Crystal & Space group & Functional & Result \\
\hline
Zn₂K₄Rb₂O₅ & C2/m, #12 & DFT-r2SCAN & minimum Zn–O interatomic distance 1.86 angstrom; minimum K–O interatomic distance 2.58 angstrom; minimum Rb–O interatomic distance 2.97 angstrom \\
VZn2Ga & P4/mmm & DFT-r2SCAN & minimum V–Ga interatomic distance 2.66 angstrom; Zn–Zn nearest-neighbor distance 2.66 angstrom \\
Rb₂CsGe₂I₇ & C2/m, #12 & r²SCAN+rVV10 & minimum Ge–I interatomic distance 2.81 angstrom; minimum Rb–I interatomic distance 3.61 angstrom; minimum Cs–I interatomic distance 4.13 angstrom \\
C₄H₄ClN₃ & P2₁/c, #14 & r²SCAN+rVV10 & minimum H–N interatomic distance 1.02 angstrom; minimum C–H interatomic distance 1.08 angstrom; minimum C–N interatomic distance 1.31 angstrom; minimum C–Cl interatomic distance 1.76 angstrom \\
Sc₆AuS₄ & Cmcm, #63 & DFT-r2SCAN & minimum Sc–S interatomic distance 2.54 angstrom; minimum Au–Sc interatomic distance 2.80 angstrom \\
Ga₂AgMg & I4/mmm, #139 & DFT-r2SCAN & minimum Ag–Ga interatomic distance 2.84 angstrom; Ga–Ga nearest-neighbor distance 2.91 angstrom; minimum Mg–Ga interatomic distance 2.91 angstrom \\
PtPdV₂ & P4/mmm, #123 & DFT-r2SCAN & minimum Pd–Pt interatomic distance 2.71 angstrom; V–V nearest-neighbor distance 2.71 angstrom \\
GdYbCd2 & Fm-3m & DFT-r2SCAN & minimum Gd–Cd interatomic distance 3.25 angstrom; minimum Yb–Cd interatomic distance 3.25 angstrom \\
NiNb₂S₄ & C2/m, #12 & DFT-r2SCAN & minimum Ni–S interatomic distance 2.39 angstrom; minimum Nb–S interatomic distance 2.43 angstrom \\
Mn₄O₇ & P1̄, #2 & r²SCAN+U & minimum Mn–O interatomic distance 1.84 angstrom \\
TlNO₂ & P3₁21, #152 & DFT-r2SCAN & minimum N–O interatomic distance 1.25 angstrom; minimum Tl–O interatomic distance 2.86 angstrom \\
AlMnY & Imma, #74 & DFT-r2SCAN & Mn–Mn nearest-neighbor distance 2.73 angstrom; minimum Mn–Al interatomic distance 2.77 angstrom; minimum Y–Al interatomic distance 3.23 angstrom \\
CrSe₃ & P2₁/c, #14 & r²SCAN+rVV10 & Se–Se nearest-neighbor distance 2.41 angstrom; minimum Cr–Se interatomic distance 2.48 angstrom \\
NpCo₂Ag₂S₆ & C2/m, #12 & DFT-r2SCAN & minimum Co–S interatomic distance 2.29 angstrom; minimum Np–S interatomic distance 2.66 angstrom; minimum Ag–S interatomic distance 2.73 angstrom \\
GaMgBa & Pnma, #62 & DFT-r2SCAN & minimum Mg–Ga interatomic distance 2.90 angstrom; minimum Ba–Ga interatomic distance 3.46 angstrom \\
ZnYRbBr₆ & P312, #149 & r²SCAN+rVV10 & minimum Zn–Br interatomic distance 2.63 angstrom; minimum Y–Br interatomic distance 2.79 angstrom; minimum Rb–Br interatomic distance 3.37 angstrom \\
Ru₂Ta₄N & Fd3̄m, #227 & DFT-r2SCAN & minimum Ta–N interatomic distance 2.21 angstrom; minimum Ta–Ru interatomic distance 2.62 angstrom \\
SnLa₅Se₄ & I4/m, #87 & r²SCAN+rVV10 & minimum La–Se interatomic distance 3.07 angstrom; minimum La–Sn interatomic distance 3.09 angstrom \\
InPtRuZr & I4̄m2, #119 & DFT-r2SCAN & minimum Ru–In interatomic distance 2.84 angstrom; minimum Zr–Pt interatomic distance 2.84 angstrom; minimum Zr–Ru interatomic distance 2.84 angstrom \\
Rh₂Ni₂ZrHf₂As₄ & Pm, #6 & DFT-r2SCAN & minimum Ni–As interatomic distance 2.33 angstrom; minimum Rh–As interatomic distance 2.45 angstrom; minimum Hf–As interatomic distance 2.61 angstrom; minimum Zr–As interatomic distance 2.76 angstrom \\
IrFePuU & F4̄3m, #216 & DFT-r2SCAN & minimum Pu–Fe interatomic distance 2.82 angstrom; minimum U–Ir interatomic distance 2.82 angstrom; minimum U–Pu interatomic distance 2.82 angstrom \\
W₆BaO₁₈ & P6mm, #183 & r²SCAN+U & minimum W–O interatomic distance 1.88 angstrom; minimum Ba–O interatomic distance 2.92 angstrom \\
CoGe₁₃Si₁₇P & P1, #1 & DFT-r2SCAN & minimum Co–P interatomic distance 2.22 angstrom; minimum Co–Si interatomic distance 2.25 angstrom; minimum Si–P interatomic distance 2.30 angstrom; minimum Co–Ge interatomic distance 2.31 angstrom; Si–Si nearest-neighbor distance 2.34 angstrom; minimum Ge–P interatomic distance 2.37 angstrom \\
NF₈B & Pbcm, #57 & r²SCAN+rVV10 & minimum N–F interatomic distance 1.31 angstrom; minimum B–F interatomic distance 1.40 angstrom \\